Simulation summary

Calculations on the reaction C2H5* → H* + C2H4(g) (β-hydride elimination; the group's β H atom goes to a surface Si atom that is two bonds from its site) at the two atoms of one dimer (Si-C2H5 and Si-H) on Si(001)-(2×1), bare except at the reaction site (2.36 nm² cell) with r2SCAN+rVV10 (remark: a state with two lone dangling bonds may have a lower, spin-polarized form) yield a H-Si internuclear distance across the new bond in the optimized product structure of 1.49 Å.